Computed values

According to r2SCAN+rVV10, a B atom (bonded to 3 Cl) of intact adsorbed BCl3 on clean (110)-oriented RuAl surface (surface coverage 1.00 nm⁻²) (remark: at best metastable, as a reacted form is lower) has a shortest B-Cl bond distance of 1.73 Å, a longest B-Cl bond distance of 1.75 Å and a height along the surface normal, measured from the adsorbate-free slab's topmost heavy atom of 3.5 Å. At the r2SCAN+rVV10 on rescaled rev-vdW-DF2 geometries level, Al-terminated γ-TiAl(110) with one Al atom replaced by Cl at a depth of 2.7 Å (chlorine sits off-site in the relaxed structure, indices in the four-atom cell basis) (remark: the same calculation in rev-vdW-DF2 missed its lab check on pure metals; the slab may have a lower magnetic state) shows an energy to replace one aluminum atom with chlorine, referred to gaseous HCl less half a molecule of H2 and to solid aluminum of 2.62 eV and a segregation energy E_seg with respect to the same type of site at a depth of 5.5 Å (negative if this site is favoured) of -0.05 eV. At the PBEsol level, Mg-doped wurtzite ZnO with Mg on 25% of cation sites, filling adjacent (0001) planes one after another (Zn36Mg12O48 supercell, zero stress) (remark: not checked against measurements) shows a basal-plane static dielectric constant at fixed strain of 8.69 and an ε_∥(0) for E ∥ c at fixed strain of 9.17. According to r2SCAN+rVV10 with HSE06 band edges, a bismuth-on-sulfur substitution (BiS) in 2H-MoS2 in P6_3/mmc (remark: this method missed its lab check) has a highest thermodynamically stable charge state of 0.00 e and a lowest stable defect charge state of -1 e. According to ωB97X-D3(BJ), gaseous TiOBr (name: bromooxotitanium) has an internuclear separation R(Ti–O) of 1.605 Å, an internuclear separation R(Ti–Br) of 2.452 Å and a Br–Ti–O interatomic angle of 138 degrees. According to DD-RSH-CAM, H on N's site in β-Si3N4 in P63/m (on the 2c site with 3 Si neighbours at a mean 1.73 Å) (remark: a charge may not be stable; the carriers may be the host's own) has a lowest stable defect charge state of -4 e. According to PBEsol, a Ru monomer at a triangular-microfacet B step of Ru(0001) with every third edge atom replaced by Ge (remark: the same calculation in r2SCAN+rVV10 missed its lab check on barriers; the adatom is metastable, as it's lower once it enters or rearranges the surface; functionals disagree on its spin; the added element's arrangement is assumed) has an upper-terrace surface diffusion activation energy, hop mechanism of 0.888 eV, a migration barrier along the step bottom, by hopping of 0.754 eV, an E_a for step descent by hopping (initial state at the upper step edge) of 0.683 eV, an Ehrlich-Schwoebel (ES) barrier, hopping mechanism, as descent saddle minus terrace saddle of 0.253 eV, a push-out barrier for step descent, from the upper edge of 0.071 eV and an Ehrlich–Schwöbel barrier via atomic exchange (saddle-point energy at the step minus that on the terrace) of -0.359 eV. According to ωB97X-D3(BJ), the gas-phase silylation Ga(C2H5)3 + Si2H6 → Ga(C2H5)2(SiH3) + SiH3CH2CH3 has a Ga-Si distance (new bond, first product) of 2.41 Å, a Mayer bond order of the new Ga-Si bond in the first product of 0.94, a Hirshfeld charge q(Ga) in the first product of 0.42 e, a r(Si–C) for the bond formed in the second product of 1.87 Å, a MBO of the newly formed Si–C bond in product 2 of 1.06 and a q(Si) (Hirshfeld, second product) of 0.30 e. At the r2SCAN-D4//ωB97X-D3(BJ) level, the gas-phase dissociative electron attachment e⁻ + CF3CH=CHF → CF3 + CHF=CH⁻ (parent molecule: (E)-1,3,3,3-tetrafluoropropene) (remark: not checked against measurements) shows a reaction threshold energy from thermochemistry at 0 K of 3.04 eV. At the optB88-vdW//rev-vdW-DF2 level, cleavage of hydrogen from surface-bound CH2NH, with CHNH and H both staying adsorbed, on Al3Ti(110) terminated by aluminum (remark: the same calculation in rev-vdW-DF2 missed its lab check) shows a reaction barrier measured from the adsorbed reactant of 0.68 eV and an apparent activation barrier, referenced to the gas-phase reactant of -0.96 eV. At the PBEsol (partly with r2SCAN force constants) + T-matrix and Boltzmann transport level, a cobalt-on-indium substitution (CoIn) in InP (q = -1, S = 3/2, without phonon–carrier scattering, n_def = 1×10²⁰ cm⁻³) (remark: the same calculation in r2SCAN missed its lab check on dopants that give free carriers; the defect's scattering is probably a little low; leaves out scattering by the defect's spin or reorientation) shows a κ_L (300 K, defect IFC perturbation only) of 33.3 W/(m K). According to CCSD(T)//ωB97X-D3(BJ), gaseous ZrClI (name: chloroiodozirconium) (remark: not checked against measurements; a ground state's spin is unsure; probably a little low, as the bonds to iodine come out too short) has an E(neutral) − E(anion) at the anion's equilibrium geometry of 1.65 eV.